DFT results

The (210) surface of Cu3N in Pm-3m (ending in Cu over Cu2N, from the bulk band edges) was studied in r2SCAN meta-GGA, where its IP equals 4.83 eV.

Within r2SCAN with HSE06 band edges, N on Si's site in orthorhombic BaSi2 in Pnma (site 4c at 0.2 0.25 0.47, in the growth that favours it most) (remark: further charges may be stable) is found to have a defect formation energy at the valence band maximum (q = +1) of 1.53 eV, a defect formation energy at the valence band maximum (q = 0) of 2.67 eV and a defect formation energy at the valence band maximum (q = -1) of 3.77 eV.